Simulation summary

2H-MoS2 [P63/mmc], Ca on Mo's site; r²SCAN+rVV10 with HSE06 band edges (remark: further charges may be stable); number of unpaired electrons per defect of charge 0 2
Ba2LaBiO6 [C2/m], Mn_Bi defect; r²SCAN with HSE06 band edges; number of unpaired electrons per defect of charge +3 5; number of unpaired electrons per defect of charge +2 4; number of unpaired electrons per defect of charge +1 5; number of unpaired electrons per defect of charge 0 4; number of unpaired electrons per defect of charge -1 3; number of unpaired electrons per defect of charge -4 4
K3VO3S [P21/m], N_O defect, site 2e at 0.69 0.25 0.52; r²SCAN with HSE06 band edges (remark: further charges may be stable); number of unpaired electrons per defect of charge 0 1; number of unpaired electrons per defect of charge -1 0.00
AlN, Hf_Al defect; r²SCAN with HSE06 band edges (remark: further charges may be stable); number of unpaired electrons per defect of charge +1 0.00; number of unpaired electrons per defect of charge 0 1